{"formula": "Cd₂AlNS₂", "sg": "Cmc2₁", "xc": "DFT-PBEsol", "average electron effective mass [m₀]": 0.18}
{"formula": "In₃AlGaP₂As₃", "sg": "Pm", "case": "uniaxially strained by -0.8% along [001]", "xc": "DFT (r2SCAN)", "average electron effective mass [m₀]": 0.08}
{"formula": "MgHg7O8", "sg": "Cm", "xc": "DFT (r2SCAN)", "average electron effective mass [m₀]": 0.43}
{"formula": "B4 ZnO", "case": "(101̄0) plane strained biaxially by +2.4%, remaining dimensions unchanged", "xc": "hybrid DFT (HSE06)", "average electron effective mass [m₀]": 0.23, "experimental value": "unstrained ZnO (P63mc): electron mass 0.24 m_e (298 K)"}
{"formula": "Sr₄In₆O₁₂S", "sg": "I4̄3m", "xc": "DFT (r2SCAN)", "average electron effective mass [m₀]": 0.44}
{"formula": "LiLa₂FeO₆", "sg": "R3̄", "case": "uniaxially strained by +0.75% along [0001]", "xc": "DFT-PBEsol", "remark": "not the ground state", "average electron effective mass [m₀]": 1.10}
{"formula": "MgPb3TeS2Se", "sg": "P1", "xc": "DFT (r2SCAN)", "average electron effective mass [m₀]": 0.30}
{"formula": "Na₂InAlSe₄", "sg": "I4̄", "xc": "hybrid DFT (HSE06)", "average electron effective mass [m₀]": 0.25}
{"formula": "WAlO4", "sg": "C2/m", "case": "+1.2% biaxial strain in the (001) plane", "xc": "GLLB-SC", "remark": "doubtful", "average electron effective mass [m₀]": 4.83}
{"formula": "RaAgSCl", "sg": "P4/nmm", "xc": "DFT (r2SCAN)", "average electron effective mass [m₀]": 0.28}
{"formula": "BaMoSe₄", "sg": "I4₁/a", "xc": "LAK", "average electron effective mass [m₀]": 1.02}
{"formula": "KAlSiO₄", "sg": "I4̄", "case": "-1% equibiaxial strain in (001)", "xc": "optB88-vdW", "average electron effective mass [m₀]": 0.50}